DFT results

[r2SCAN+rVV10] isolated Ni adatom on Os(0001) at an A step (square microfacet): energy at the lower step edge relative to the terrace = -1.102 eV